First-principles data

According to PBEsol on HSE06 geometries, Re on Si's site in 4H-SiC in P63mc (4H polytype, charge 0, spin 1/2, on the hexagonal site of Si, about Cs symmetry, nucleus: Si with 4 C at 1.88 to 1.90 Å, 3.12 Å from the atom with the most spin, mean of 2 alike) (remark: a mean over unlike nuclei or directions) has a N↑ − N↓ in the atom's Voronoi cell of 0.008 electrons.